alpha-Al2O3 (R-3c), Si on Al's site next to Zn on Al's site, charge +1, C1 symmetry
functional: PBEsol at r2SCAN's lattice
average Si–O bond length over 3 bonds to the defect Si: 1.761 angstrom